First-principles data

DFT (PBEsol) gives KAuF6 (potassium hexafluoroaurate) (space group R-3) (in the RbAuF6 lattice) a calculated smallest valence-to-conduction band gap at the same k-point of 2.362 eV.

mBJ predicts that B3 N2 P1 (space group I-4m2) has a calculated smallest valence-to-conduction band gap at the same k-point of 2.630 eV.

HSE12 predicts that the sodium lithium antimonide NaLi2Sb (space group Fm-3m) has a calculated smallest valence-to-conduction band gap at the same k-point of 2.743 eV.

DD-RSH-CAM predicts that CdCN2 (cadmium cyanamide) (space group R-3m) (+0.8% equibiaxial strain in (11-20)) has a calculated smallest valence-to-conduction band gap at the same k-point of 4.398 eV.

revPBE0 predicts that the scandium indium yttrium nitride Sc2In2Y3N7 (space group R3m) has a calculated smallest valence-to-conduction band gap at the same k-point of 3.130 eV.

r2SCAN meta-GGA gives the rubidium silver telluride RbAg3Te2 (space group P-3m1) (-0.8% equibiaxial strain in (0001)) a calculated smallest valence-to-conduction band gap at the same k-point of 2.212 eV.

SOGGA11 gives B1 Nb1 O4 (space group F-43m) a calculated smallest valence-to-conduction band gap at the same k-point of 4.601 eV.

DD-PBE0 predicts that TeS2 (tellurium disulfide) (space group R-3m) has a calculated smallest valence-to-conduction band gap at the same k-point of 0.908 eV.

DFT (PBEsol) predicts that the strontium lithium telluride SrLi2Te2 (space group I4/mmm) has a calculated smallest valence-to-conduction band gap at the same k-point of 1.613 eV.

SCAN0 predicts that the strontium scandium niobium oxide Sr2ScNbO6 (space group C2/m) has a calculated smallest valence-to-conduction band gap at the same k-point of 5.708 eV.

CAM-B3LYP predicts that BaTlO6I (space group P312) has a calculated smallest valence-to-conduction band gap at the same k-point of 6.250 eV.

HISS predicts that ordered Cd0.75Zn0.25Se0.5Te0.5 (space group Amm2) has a calculated smallest valence-to-conduction band gap at the same k-point of 1.684 eV and a reciprocal of the direction-averaged inverse hole effective mass of 0.270 m_0.

HSE06 hybrid DFT predicts that Cu2 In1 S1 Sc1 Se3 (space group P1) has a calculated smallest valence-to-conduction band gap at the same k-point of 2.055 eV.

MS-B86bl predicts that SrIn2O4 (strontium indate) (space group C2) has a calculated smallest valence-to-conduction band gap at the same k-point of 1.613 eV. Experimentally, SrIn2O4 (tunnel structure, Pnma) has a band gap of 3.6 eV.

SCAN+rVV10 predicts that O6 Sn1 Te1 Zn1 (space group P312) has a calculated smallest valence-to-conduction band gap at the same k-point of 2.095 eV.

HISS+SOC predicts that the lead tin telluride Pb4SnTe5 (space group R-3m) has a calculated smallest valence-to-conduction band gap at the same k-point of 0.203 eV. In experiments on Pb0.8Sn0.2Te (alloy, Fm-3m), the band gap is 0.21 eV (300 K, p-type, electrolyte contact, near-surface region, capacitance-voltage extrapolation).

HISS+SOC predicts that ordered Sc0.8In0.2N (space group I4/m) has a calculated smallest valence-to-conduction band gap at the same k-point of 3.038 eV and a reciprocal of the direction-averaged inverse hole effective mass of 0.464 m_0.

HSE06 hybrid DFT gives the sodium lithium cadmium oxide NaLiCdO2 (space group C2/m) (+1.5% equibiaxial strain in (001)) a calculated smallest valence-to-conduction band gap at the same k-point of 2.415 eV, a ΔE vs. the undeformed cell of 2.333 meV atom⁻¹ and a mean biaxial stress (tension positive) of 1.857 GPa.

DFT-LDA gives Bi1 S1 Sb1 Se1 Te1 (space group Cm) (-1% equibiaxial strain in (100)) (remark: doubtful: the k-points may have missed a band edge, or a crossing of bands) a calculated smallest valence-to-conduction band gap at the same k-point of 0.342 eV.

r2SCAN meta-GGA predicts that the tin tantalum oxide SnTa2O6 (space group C2/c) has a calculated smallest valence-to-conduction band gap at the same k-point of 2.467 eV.

r2SCAN meta-GGA predicts that Na7 O6 Sb1 (space group R3) has a calculated smallest valence-to-conduction band gap at the same k-point of 2.676 eV.

DFT-LDA predicts that ordered Mg0.25Zn0.75S0.5Te0.5 (space group Pm) has a calculated smallest valence-to-conduction band gap at the same k-point of 0.518 eV.

HSE06 hybrid DFT gives Cd1 Cu2 S2 Se2 Ti1 (space group Fmm2) (in the Cu2ZnTiS2Se2 lattice) a calculated smallest valence-to-conduction band gap at the same k-point of 1.770 eV.

DFT (PBEsol) predicts that the sodium barium antimonide NaBaSb (space group F-43m) has a calculated smallest valence-to-conduction band gap at the same k-point of 1.530 eV.

GW (G0W0@PBEsol) predicts that stannite-type Cu2CdSiTe4 (+0.5% equibiaxial strain in (001)) has a calculated smallest valence-to-conduction band gap at the same k-point of 0.898 eV.

HSE06 hybrid DFT predicts that C1 Ga3 Ge1 N3 (space group Pm) (external pressure of 3 GPa) has a calculated smallest valence-to-conduction band gap at the same k-point of 3.351 eV.

r2SCAN meta-GGA predicts that ordered AlAs0.25Sb0.75 (space group P3m1) (ε = +3% along [0001], all other strain components zero) has a calculated smallest valence-to-conduction band gap at the same k-point of 0.625 eV.

HSE06 hybrid DFT gives Ba2SrCaS4 (space group Cmmm) a calculated smallest valence-to-conduction band gap at the same k-point of 3.218 eV.

r2SCAN+rVV10 predicts that Sr6S5Te (space group C2/m) has a calculated smallest valence-to-conduction band gap at the same k-point of 2.889 eV.

HSE12s predicts that RbAgBr2 (space group R-3m) has a calculated smallest valence-to-conduction band gap at the same k-point of 3.882 eV.

HSE06+D3(BJ) predicts that TiNBr (space group R-3m) has a calculated smallest valence-to-conduction band gap at the same k-point of 2.258 eV.

optB88-vdW gives Al3PAsSb (space group C2221) a calculated smallest valence-to-conduction band gap at the same k-point of 1.442 eV.